{"compound": "barium scandium oxide Ba5Sc4O11", "space_group": "I4/mmm", "method": "r²SCAN", "shear elastic modulus [GPa]": 50, "Young's modulus of elasticity [GPa]": 129}